Simulation summary

Q: What does DFT (PBEsol) give for LiVF4 (Cmmm)?
A: The magnetic moment is 0.3 μB per atom.

Task: estimate the HISS result for the (11-20) surface of RuCo3 (P-6m2) (7.7 Å film).
Answer: magnetic moment 1.9 μB per atom

Q: What does HSE06 hybrid DFT give for the (010) surface of La2Mn2CGe2 (C2/m) (4.1 Å film)?
A: The magnetic moment is 1.1 μB per atom.

Q: What does HSE06 hybrid DFT give for MnCu3O4 (Fmmm)?
A: The magnetic moment is 0.5 μB per atom.